Calculated properties

r2SCAN+rVV10 predicts that the (0001) surface plane of trigonal Bi9 Ca4 Cd1 O30 Sb1 (P3, #143) has an ionization energy (IE) calculated with a semilocal XC functional of 8.05 eV and an electron affinity at the semilocal level of 6.63 eV.
r2SCAN+rVV10 gives the (010) surface plane of monoclinic Mo3 Nb2 O14 (Cm, #8) an ionization energy (IE) calculated with a semilocal XC functional of 8.68 eV and an electron affinity at the semilocal level of 6.53 eV.
r2SCAN+U+rVV10 predicts that the (001) surface plane of monoclinic O16 Re2 W3 (C2, #5) has an ionization energy (IE) calculated with a semilocal XC functional of 8.80 eV and an electron affinity at the semilocal level of 6.02 eV.
r2SCAN+rVV10 predicts that the (12-32) surface plane of rhombohedral B6 Mo1 O12 (R-3, #148) has an ionization energy (IE) calculated with a semilocal XC functional of 7.66 eV and an electron affinity at the semilocal level of 4.78 eV.
DFT (r2SCAN) gives the (110) surface plane of tetragonal Ga1 Na1 Te2 (I4/mcm, #140) (against: TiO2) (remark: about 1.6 eV more on a face of like energy) an ionization energy (IE) calculated with a semilocal XC functional of 4.01 eV and an electron affinity at the semilocal level of 3.45 eV.
r2SCAN+rVV10 gives the (001) surface plane of triclinic Al1 Au1 B4 Cd4 F28 (P-1, #2) an ionization energy (IE) calculated with a semilocal XC functional of 11.00 eV and an electron affinity at the semilocal level of 9.07 eV.
r2SCAN+rVV10 predicts that the (0001) surface plane of rhombohedral B6 Cr1 O12 (R-3, #148) has an ionization energy (IE) calculated with a semilocal XC functional of 8.15 eV and an electron affinity at the semilocal level of 6.62 eV.
r2SCAN+rVV10 predicts that the (010) surface of Ga6SbIO14F2 (C2/m) has an ionization energy (IE) calculated with a semilocal XC functional of 8.20 eV and an electron affinity at the semilocal level of 7.13 eV.
r2SCAN+rVV10 predicts that the (0001) surface plane of trigonal Al2 Cs1 Sb2 Te2 Y1 (P-3m1, #164) has an ionization energy (IE) calculated with a semilocal XC functional of 1.33 eV and an electron affinity at the semilocal level of 0.41 eV.
r2SCAN+rVV10 gives the (0001) surface plane of rhombohedral Ca3 Cd2 F1 H1 O5 (R-3m, #166) an ionization energy (IE) calculated with a semilocal XC functional of 6.97 eV and an electron affinity at the semilocal level of 4.01 eV.
r2SCAN+rVV10 gives the (100) surface of In7Ga5S18 (Cm) an ionization energy (IE) calculated with a semilocal XC functional of 6.92 eV and an electron affinity at the semilocal level of 4.78 eV.
r2SCAN+rVV10 predicts that the (100) surface plane of monoclinic Ag8 Cs2 Na2 O20 Rb3 V5 (C2, #5) (against: CdTe) has an ionization energy (IE) calculated with a semilocal XC functional of 5.40 eV and an electron affinity at the semilocal level of 3.40 eV.
r2SCAN+rVV10 gives the (10-14) surface plane of rhombohedral B2 Hf1 O6 Sr1 (R-3c, #167) an ionization energy (IE) calculated with a semilocal XC functional of 7.78 eV and an electron affinity at the semilocal level of 1.82 eV.
r2SCAN+U+rVV10 predicts that the (100) surface plane of monoclinic Cu2 O1 (C2/m, #12) has an ionization energy (IE) calculated with a semilocal XC functional of 4.97 eV and an electron affinity at the semilocal level of 4.05 eV. Experimentally, Cu2 O1 (Pn-3m) has an ionisation energy of 5.4 eV and an electron affinity of 3.1 eV (approximate value).
r2SCAN+rVV10 gives the (010) surface plane of orthorhombic Ga2 Li3 O6 Tl1 (Cmc21, #36) an ionization energy (IE) calculated with a semilocal XC functional of 5.90 eV and an electron affinity at the semilocal level of 4.48 eV.
r2SCAN+rVV10 predicts that the (021) surface plane of triclinic Cd2 F2 H4 In1 O6 Tl1 (P1, #1) has an ionization energy (IE) calculated with a semilocal XC functional of 6.84 eV and an electron affinity at the semilocal level of 5.11 eV.
r2SCAN+U+rVV10 predicts that the (010) surface plane of orthorhombic Ni2 O11 Se3 (Amm2, #38) has an ionization energy (IE) calculated with a semilocal XC functional of 9.10 eV and an electron affinity at the semilocal level of 6.04 eV.
DFT (r2SCAN) predicts that the (101) surface of Rb3LuH6 (P21/c) has an ionization energy (IE) calculated with a semilocal XC functional of 4.12 eV and an electron affinity at the semilocal level of 0.67 eV.
r2SCAN+rVV10 predicts that the (011) surface plane of monoclinic Mn1 O4 Sn1 (P21/c, #14) has an ionization energy (IE) calculated with a semilocal XC functional of 7.74 eV and an electron affinity at the semilocal level of 6.21 eV.
r2SCAN+rVV10 predicts that the (100) surface plane of tetragonal B1 Br1 H4 Na2 (I41/a, #88) has an ionization energy (IE) calculated with a semilocal XC functional of 6.80 eV and an electron affinity at the semilocal level of 0.65 eV.
r2SCAN+rVV10 predicts that the (20-1) surface plane of monoclinic B1 F7 Hg2 (C2/m, #12) (remark: the crystal distorts in a learned potential) has an ionization energy (IE) calculated with a semilocal XC functional of 9.71 eV and an electron affinity at the semilocal level of 7.05 eV.
DFT (r2SCAN) predicts that the (12-1) surface plane of monoclinic Al2 Nd1 O6 Y1 (P21/m, #11) (against: SiC) (remark: 4f levels left out) has an ionization energy (IE) calculated with a semilocal XC functional of 7.17 eV and an electron affinity at the semilocal level of 1.81 eV.
r2SCAN+rVV10 gives the (001) surface plane of monoclinic Ba2 Cs3 O6 Ta1 (C2/m, #12) (remark: about 1.5 eV more on a face of like energy) an ionization energy (IE) calculated with a semilocal XC functional of 1.78 eV and an electron affinity at the semilocal level of -0.97 eV.
r2SCAN+rVV10 gives the (010) surface of NaAgF4 (Cmc21) an ionization energy (IE) calculated with a semilocal XC functional of 9.03 eV and an electron affinity at the semilocal level of 7.03 eV.
r2SCAN+rVV10 gives the (001) surface plane of tetragonal As2 Cs2 Mg1 Zn1 (P-4m2, #115) an ionization energy (IE) calculated with a semilocal XC functional of 1.26 eV and an electron affinity at the semilocal level of 0.40 eV.
r2SCAN+rVV10 predicts that the (101) surface plane of tetragonal Al2 O6 Te1 (P42/mnm, #136) has an ionization energy (IE) calculated with a semilocal XC functional of 7.38 eV and an electron affinity at the semilocal level of 4.28 eV.
r2SCAN+rVV10 predicts that the (0001) surface of PbGeTeO6 (P312) has an ionization energy (IE) calculated with a semilocal XC functional of 5.48 eV and an electron affinity at the semilocal level of 2.83 eV.
r2SCAN+rVV10 gives the (001) surface plane of monoclinic F2 Ga7 O11 Rh1 (C2/m, #12) an ionization energy (IE) calculated with a semilocal XC functional of 8.67 eV and an electron affinity at the semilocal level of 6.94 eV.
DFT (r2SCAN) gives the (31-1) surface plane of monoclinic Hf2 O6 Zr1 (P21/c, #14) (against: InP) an ionization energy (IE) calculated with a semilocal XC functional of 7.18 eV and an electron affinity at the semilocal level of 2.86 eV.
r2SCAN+rVV10 gives the (010) surface of GaVI2Cl (Cmcm) (against: Si) an ionization energy (IE) calculated with a semilocal XC functional of 4.47 eV and an electron affinity at the semilocal level of 3.02 eV.
DFT (r2SCAN) predicts that the (110) surface of Sr5LaAlHf3Ge2O18 (Cm) (against: GaN) (remark: from the mean of two unlike faces) has an ionization energy (IE) calculated with a semilocal XC functional of 6.15 eV and an electron affinity at the semilocal level of 1.27 eV.
r2SCAN+rVV10 gives the (110) surface plane of tetragonal Ca1 N2 Si1 (I-42d, #122) (remark: about 0.6 eV less on a face of like energy) an ionization energy (IE) calculated with a semilocal XC functional of 4.82 eV and an electron affinity at the semilocal level of 0.32 eV.